First-principles data

HSE06 ΔSCF on r2SCAN geometries run on a-InGaZnO₄ model prepared by cooling at 270 K/ps, Zn atom (neighbours O at 1.99, 2.00, 2.05 and 2.05 Å; nearest metal Zn at 2.94 Å), quenched structure 4, no defects (remark: not checked against measurements; a learned potential made the glass) finished: Zn 2p core-level shift (CLS) from the mean Zn binding energy in the pristine film = 0.10 eV